Pb₂Sn₂S₃Te (Pmm2), uniaxial strain ε = -1.2% along [100]
functional: PET-OMat-S (machine-learned potential)
energy relative to the unstrained structure: 0.517 meV per atom
longitudinal stress in uniaxial tension (+) or compression (−): -0.478 GPa

Cu₁₀AlIn (P6̄2m), under biaxial strain of +2% in the (0001) plane, other dimensions fixed
functional: PET-OMat-S (machine-learned potential)
energy relative to the unstrained structure: 8.917 meV per atom
mean in-plane stress σ_∥ (positive = tensile): 5.267 GPa

Ca₃Ga₂O₆ (I4/mmm), uniaxial strain ε = -1% along [100]
functional: PET-OMat-S (machine-learned potential)
energy relative to the unstrained structure: 0.092 meV per atom
longitudinal stress in uniaxial tension (+) or compression (−): -0.257 GPa

Fe2B (I4/mcm), -1.2% biaxial strain in the (001) plane
functional: r2SCAN+rVV10
remark: doubtful
energy relative to the unstrained structure: 3.554 meV per atom
mean in-plane stress σ_∥ (positive = tensile): -5.586 GPa

okayamalite (Ca₂B₂SiO₇), uniaxial strain ε = +1% along [100]
functional: r2SCAN
energy relative to the unstrained structure: 0.739 meV per atom
longitudinal stress in uniaxial tension (+) or compression (−): 2.633 GPa

B₂PAs (R3m), biaxial ε_∥ = +2.4%, (101̄0) plane
functional: MACE-MPA-0 (machine-learned potential)
energy relative to the unstrained structure: 14.71 meV per atom
mean in-plane stress σ_∥ (positive = tensile): 7.375 GPa

Pd6AuCu (P4/mmm), +2.4% uniaxial strain along [001], other dimensions held
functional: MACE-MPA-0 (machine-learned potential)
energy relative to the unstrained structure: 4.808 meV per atom
longitudinal stress in uniaxial tension (+) or compression (−): 4.086 GPa

Ta3W13 (Amm2), -2% uniaxial strain along [010]
functional: PET-MAD-S 1.6 (machine-learned potential)
energy relative to the unstrained structure: 5.889 meV per atom
longitudinal stress in uniaxial tension (+) or compression (−): -5.870 GPa

UWB₄ (Cmmm), under biaxial strain of +3% in the (001) plane, other dimensions fixed
functional: PET-OMat-S (machine-learned potential)
energy relative to the unstrained structure: 31.49 meV per atom
mean in-plane stress σ_∥ (positive = tensile): 15.05 GPa

ZrPtSi (Pnma), +2% uniaxial strain along [001]
functional: r2SCAN+SOC
energy relative to the unstrained structure: 5.722 meV per atom
longitudinal stress in uniaxial tension (+) or compression (−): 5.453 GPa

Ta₇W (C2/m), sheared by +4.5% between the [010] and [001] axes
functional: EAM (force field)
energy relative to the unstrained structure: 10.30 meV per atom
τ_shear: 4.160 GPa

Ti₄Mn₃Rh (P4/mmm), uniaxial strain ε = -1.5% along [110]
functional: r2SCAN
energy relative to the unstrained structure: 1.989 meV per atom
longitudinal stress in uniaxial tension (+) or compression (−): -2.922 GPa

C₄H₅N₃O₅ (P1̄), biaxial ε_∥ = -1.5%, (001) plane
functional: rVV10
energy relative to the unstrained structure: 0.578 meV per atom
mean in-plane stress σ_∥ (positive = tensile): -0.628 GPa

TaNb₂Ni₂Al₇ (Cm), +3% [010] uniaxial strain, lateral dimensions fixed
functional: PET-OMat-S (machine-learned potential)
energy relative to the unstrained structure: 11.29 meV per atom
longitudinal stress in uniaxial tension (+) or compression (−): 7.561 GPa

Cr₅Ir (P4/mmm), biaxial ε_∥ = -3%, (100) plane
functional: PET-OMat-S (machine-learned potential)
energy relative to the unstrained structure: 29.03 meV per atom
mean in-plane stress σ_∥ (positive = tensile): -12.93 GPa

ZrSe₃, two-dimensional crystal, both in-plane lattice constants changed by +2.4%
functional: r2SCAN
energy relative to the unstrained structure: 9.798 meV per atom
average in-plane stress σ_2D (+ tensile, − compressive): 2.465 N/m

87R-SiC, uniaxial strain ε = +0.75% along [11̄00]
functional: r2SCAN
energy relative to the unstrained structure: 0.893 meV per atom
longitudinal stress in uniaxial tension (+) or compression (−): 3.691 GPa

H₄Hg₂N₂BrCl (Pmm2), biaxial ε_∥ = +1.2%, (001) plane
functional: PBEsol
energy relative to the unstrained structure: 0.570 meV per atom
mean in-plane stress σ_∥ (positive = tensile): 0.597 GPa

VCo (Pm3̄m), +3% [111] uniaxial strain, lateral dimensions fixed
functional: PET-OMat-S (machine-learned potential)
energy relative to the unstrained structure: 9.954 meV per atom
longitudinal stress in uniaxial tension (+) or compression (−): 8.586 GPa

beta-InSe, uniaxial strain ε = +2% along [0001]
functional: optPBE-vdW
energy relative to the unstrained structure: 0.739 meV per atom
longitudinal stress in uniaxial tension (+) or compression (−): 0.417 GPa

SrCaZnP₂ (Cmc2₁), biaxial ε_∥ = -3%, (001) plane
functional: r2SCAN
energy relative to the unstrained structure: 16.40 meV per atom
mean in-plane stress σ_∥ (positive = tensile): -3.807 GPa

Fe₂CoAl₂Ga₂ (Fmmm), biaxial ε_∥ = -1.5%, (001) plane
functional: PET-OMAD-S (machine-learned potential)
energy relative to the unstrained structure: 7.039 meV per atom
mean in-plane stress σ_∥ (positive = tensile): -6.102 GPa

Sn₄Se₃Te (Cmmm), biaxial ε_∥ = +2.4%, (010) plane
functional: mBEEF
energy relative to the unstrained structure: 12.04 meV per atom
mean in-plane stress σ_∥ (positive = tensile): 2.889 GPa

Fe₂Ru₉Cu (P4/mmm), biaxial ε_∥ = +1.5%, (001) plane
functional: MACE-MPA-0 (machine-learned potential)
energy relative to the unstrained structure: 6.453 meV per atom
mean in-plane stress σ_∥ (positive = tensile): 4.979 GPa

La₄N₂O₃ (C2/m), biaxial ε_∥ = +2.4%, (001) plane
functional: r2SCAN
energy relative to the unstrained structure: 9.030 meV per atom
mean in-plane stress σ_∥ (positive = tensile): 3.193 GPa

Zn2TiO4 (P4322), +1.5% biaxial strain in the (001) plane, other dimensions held
functional: PBEsol
energy relative to the unstrained structure: 5.135 meV per atom
mean in-plane stress σ_∥ (positive = tensile): 5.336 GPa

Mg₄GaSn₅ (P4/mmm), uniaxial strain ε = +2% along [110]
functional: PET-OMAD-S (machine-learned potential)
energy relative to the unstrained structure: 0.424 meV per atom
longitudinal stress in uniaxial tension (+) or compression (−): 0.304 GPa

Rb₂Al₂PbSn (P4mm), sheared by +6.75% between the [110] and [001] axes
functional: vdW-DF-C09
energy relative to the unstrained structure: 4.095 meV per atom
τ_shear: 0.615 GPa

GaBP₂ (P3m1), biaxial ε_∥ = +0.8%, (112̄0) plane
functional: LDA
energy relative to the unstrained structure: 1.611 meV per atom
mean in-plane stress σ_∥ (positive = tensile): 2.196 GPa

CoNiGe₂Si₂ (R3m), under biaxial strain of +3% in the (0001) plane, other dimensions fixed
functional: PET-OMat-S (machine-learned potential)
energy relative to the unstrained structure: 21.21 meV per atom
mean in-plane stress σ_∥ (positive = tensile): 7.521 GPa

Au3Ni4In2 (C2/m), -2% biaxial strain in the (001) plane
functional: PET-OMAD-S (machine-learned potential)
energy relative to the unstrained structure: 8.545 meV per atom
mean in-plane stress σ_∥ (positive = tensile): -4.804 GPa

K2BaPtO4 (I-4m2), +2% biaxial strain in the (001) plane, other dimensions held
functional: SevenNet-0 (machine-learned potential)
energy relative to the unstrained structure: 7.595 meV per atom
mean in-plane stress σ_∥ (positive = tensile): 3.080 GPa